Computed values

Crystal	System	Functional	Remark	¹¹⁵In C_Q [MHz]
low-density a-InGaZnO4 model with ρ = 5.53 g·cm⁻³	In atom (bonded to 5 O; to 6 O without the defect; 2.58 Å from the defect) at an O vacancy holding one H (charge -1; as H on metal; the missing O was bonded to 2 In, 1 Ga and 1 Zn; nearest metals Zn at 1.9 Å, Ga at 2.0 Å, In at 2.6 Å, In at 2.8 Å and Ga at 3.2 Å)	HSE06 on r2SCAN geometries	such values missed their lab check, which had only other elements; a learned potential made the glass; metals trap two of the electrons, and in HSE06 such forms are almost never as stable as charge +1	248